| Formula | Symmetry | Case | Method | Substitutional energy [eV] |
|---|---|---|---|---|
| tetragonal intermetallic Sr3Pt4Al4 | I-42m | Ge substituting for Al (Ge_Al), on 1 of 12 sublattice sites | HSE06 | 0.18 |